Computed values

Ta(NMe2)5 adsorbed on Si(111), with one H on each top Si atom, coverage 0.87 × 10¹⁴ cm⁻², molecular state / ωB97M-V//r2SCAN+rVV10 (remark: not checked against measurements) / ΔE_ads (negative means binding): -0.73 eV
clean Si(001)-(2×1) with a single subsurface Sb dopant atom just under the site, reaction SiH4(g) → SiH3* + H* (dissociative adsorption) at the two atoms of one dimer (bare Si and bare Si), 2.36 nm² simulation cell / HSE06-D3(BJ)//r2SCAN+rVV10 (remark: not checked against measurements; its electronic state is in doubt) / adsorption energy prior to reaction, negative for binding: -0.43 eV / reaction energy from separated reactants to product: -2.02 eV
insertion reaction SiF4 + SiCl2 → SiCl2FSiF3 in the gas phase / ωB97X-D3(BJ) / d(Si–F) of the broken bond in the product: 3.22 angstrom / Si-F Mayer BO (cleaved bond, product): 0.00 / Si-Si distance (new bond in the product): 2.32 Å / Si-Si Mayer bond order (new bond in the product): 0.90 / r_Si–F (new bond, product geometry): 1.59 angstrom / Si–F Mayer bond order in the product (new bond): 1.17
gas-phase dissociative ionization e⁻ + LaCl2(NMe2) → LaCl(NMe2)⁺ + Cl + 2 e⁻ / r2SCAN-D4//ωB97X-D3(BJ) (remark: not checked against measurements) / 0 K thermochemical limit for the reaction: 10.45 eV
L12 AgPt3 / HSE06 (remark: not checked against measurements) / specific Sharvin conductance, (001) plane: 1.03 ×10¹⁵ S/m² / specific Sharvin conductance, (110) plane: 1.03 ×10¹⁵ S/m² / specific Sharvin conductance, (111) plane: 1.01 ×10¹⁵ S/m² / average Sharvin conductance per unit area over all plane orientations: 1.04 ×10¹⁵ S/m²
pre-reaction complex in the gas-phase reaction of HfCl4 with SiH3NHSiH3 to give Hf(N(SiH3)2)Cl3 and HCl, singlet; second reactant: a molecular model of an imide bridge; surface modeled: silicon nitride / ωB97X-D3(BJ) / r(H–Cl) for the bond made in the reaction: 2.76 angstrom / hydrogen-chlorine bond order from Mayer analysis for the bond that the reaction forms: 0.00
gas-phase dissociation SiF4(thf)⁺ (in loosely held pieces) → SiF4 + THF⁺, thf: tetrahydrofuran / ωB97M-V//ωB97X-D3(BJ) (remark: not checked against measurements) / dissociation energy at 0 K: 0.16 eV
Si vacancy with added 2 H near the interface of SiO2 on Si(001) (model 3), 3.4 Å deep in Si, measured from interface 1 / HISS (remark: one site in one model; one charge is only metastable; the same calculation in HSE06 missed its lab check) / E(-1/-2) − EV, with EV of Si: 1.60 eV
LaPtGe (space group I41md), r2SCAN structure / r2SCAN with spin–orbit coupling / ρ₀λ product along a (constant mean free path approximation): 21.0 ×10⁻¹⁶ Ω m² / resistivity–mean free path product for transport along c, constant-λ approximation: 26.2 ×10⁻¹⁶ Ω m² / ρλ product (constant mean free path, from the direction-averaged conductivity): 22.5 ×10⁻¹⁶ Ω m²
pair of neutral Na and K atoms in vacuum, lowest-energy state found, zero impact parameter, as a function of c.m. collision energy / scalar-relativistic r2SCAN (remark: not checked against measurements) / minimum internuclear distance at a collision energy of 1 eV: 2.199 angstrom / minimum internuclear distance at a collision energy of 3 eV: 1.854 angstrom / minimum internuclear distance at a collision energy of 10 eV: 1.504 angstrom / minimum internuclear distance at a collision energy of 30 eV: 1.205 angstrom / minimum internuclear distance at a collision energy of 100 eV: 0.856 angstrom / minimum internuclear distance at a collision energy of 300 eV: 0.608 angstrom
surface-bound Al(CH3)F2 on aluminum-terminated Al3Ta(110) / RPBE//rev-vdW-DF2 (remark: the same calculation in rev-vdW-DF2 missed its lab check on binding energies) / harmonic-oscillator adsorption free energy at 10 Pa, 200 °C: -0.10 eV / harmonic-oscillator adsorption free energy at 10 Pa, 300 °C: 0.16 eV / harmonic-oscillator adsorption free energy at 10 Pa, 400 °C: 0.42 eV
gas-phase reaction BMe3 + NH3 → BMe2(NH2) + CH4 / transition-state theory on CCSD(T)//PBE0-D3(BJ) (remark: not checked against measurements; the barrier from the reactants' complex may be much higher) / lg(k′/s⁻¹) at 200 °C and 100 Pa coreactant partial pressure, pseudo-first-order: -9.3 / lg(k′/s⁻¹) at 300 °C and 100 Pa coreactant partial pressure, pseudo-first-order: -7.3 / lg(k′/s⁻¹) at 400 °C and 100 Pa coreactant partial pressure, pseudo-first-order: -5.8
gas-phase ion-pair formation e⁻ + Cu(NEt2) → Cu⁻ + NEt2⁺ (rearranged) + e⁻ / r2SCAN-D4//ωB97X-D3(BJ) (remark: not checked against measurements) / 0 K thermochemical limit for the reaction: 6.02 eV
amorphous Si3N4 (NH2: 4.3 nm⁻², NH: 4.3 nm⁻²), Br atom (in Br3Hf; bonded to Hf) of reacted HfBr4 (split into Br3Hf (on N) and Br (on Si)), adsorbed at an areal density of 0.86/nm² / r2SCAN ΔSCF on r2SCAN+rVV10 geometries (remark: not checked against measurements; one small patch, and a learned potential made the glass; the surface is metastable, as it has a lower form; other products may be lower) / Br 3d5/2 binding energy shift relative to Br bonded to Hf in gas-phase HfBr4: -3.55 eV / initial-state Br 3d5/2 chemical shift referenced to Hf-bonded Br in the free HfBr4 molecule: -2.56 eV / final-state effect on the Br 3d5/2 core-electron binding energy shift from Br bonded to Hf in gaseous HfBr4: -0.99 eV
indium gallium oxide (amorphous, 1 In per 2 Ga), O atom (bonded to 1 In and 2 Ga; 2.47 Å from the defect) at interstitial H (charge -1; as H on metal; nearest metals In at 1.9 Å, In at 1.9 Å, Ga at 2.7 Å, Ga at 2.8 Å and Ga at 3.3 Å) / HSE06 on r2SCAN geometries (remark: such values missed their lab check; a learned potential made the glass; usually not the lowest form at this charge) / ¹⁷O QCC (C_Q): 5.76 MHz
S-substitutional Ag in freestanding ML 2H-MoS2 / r2SCAN+rVV10 (remark: a lower bound, as the guest's own compounds aren't counted; not checked against measurements) / formation energy of the neutral defect, Mo-rich, relative to face-centred cubic Ag: 2.09 eV / formation energy of the neutral defect, S-rich, relative to face-centred cubic Ag: 3.47 eV
Cl_O in amorphous In-Ga-Zn-O (In:Ga:Zn = 4:1:1), oxygen site, original nearest neighbors: Zn 2.02 Å, In 2.16 Å, In 2.16 Å, In 2.39 Å / DD-PBE0 (remark: a learned potential made the glass; not checked against measurements; one site in one model) / (+1/−1) transition level below the conduction band: -0.64 eV
a-InGaZnO4 (low density, 4.75 g/cc), O atom (neighbours Ga at 1.94 Å (which has 4 O), Zn at 2.07 Å (4 O), In at 2.08 Å (4 O), Zn at 2.18 Å (4 O)), melt-quench model no. 8, without defects / LAK ΔSCF on r2SCAN geometries (remark: not checked against measurements; a learned potential made the glass) / O 1s XPS binding energy shift vs. the mean over O atoms in the defect-free film: 0.48 eV
SiO2(0001) (α-quartz, 9.7 geminal silanols/nm²), surface O atom (bonded to H and Si, and to Al of the adsorbate; donating an H bond to O; 0.1 Å below the adsorbate-free surface's top heavy atom) beside intact adsorbed AlMe2Cl, adsorbed at an areal density of 0.70/nm² / PBEsol ΔSCF on r2SCAN+rVV10 geometries (remark: its lab check passed, but had no case like this) / O 1s core ionization energy (relative to the vacuum level of the surface with no adsorbate, calibrated using one experimental peak): 538.87 eV / EB(O 1s) − EB(substrate O 1s): 0.89 eV
indium gallium oxide (amorphous, 1 In per 1 Ga), O atom (of a hydroxyl; neighbours In at 2.18 Å (which has 6 O), In at 2.22 Å (6 O), In at 2.38 Å (7 O); H at 0.980 Å; 0.98 Å from the defect) at interstitial H (charge +1; as a hydroxyl; nearest metals In at 2.6 Å, In at 2.7 Å, In at 2.7 Å, In at 3.0 Å and Ga at 3.0 Å) / LAK on r2SCAN geometries (remark: such values missed their lab check; a learned potential made the glass; includes a lasting rearrangement of the glass) / ¹⁷O QCC (C_Q): -5.72 MHz / quadrupole asymmetry parameter η: 0.21
gaseous AlH2Br, name: bromodihydridoaluminium / binary-encounter-Bethe (BEB) theory on Hartree-Fock orbitals with an ωB97M-V threshold (remark: not checked against measurements) / total ionization cross section at an incident electron energy of 100 eV: 7.21 Å² / total ionization cross section at an incident electron energy of 200 eV: 5.28 Å² / total ionization cross section at an incident electron energy of 500 eV: 2.90 Å² / total ionization cross section at an incident electron energy of 1000 eV: 1.71 Å²
gaseous BaI2 / PBE0-D3(BJ) / total dipole moment: 6.61 D / orbital energy of the HOMO: -6.83 eV / calculated energy difference between the LUMO and the HOMO: 4.75 eV / E_ZPE: 1.9 kJ mol⁻¹ / S°_298: 351 J/(mol K) / harmonic IR peak position of the most intense band: 167 cm⁻¹
additional rhodium atom in the amorphous Ti35Al15N50 matrix, initial guess: largest voids, structure relaxed, mean across sites / PBEsol on r2SCAN geometries (remark: the same calculation in r2SCAN missed its lab check; a learned potential made the glass; single hops understate the barrier to diffusion) / minimum migration energy for one hop: 1.09 eV / E_sol(TS) of the lowest-barrier hop, ref. bulk Rh: 1.76 eV
TiRuSi (space group Ima2), r2SCAN structure, axes c < a < b / LAK / ⟨vF⟩: 2.90 ×10⁵ m/s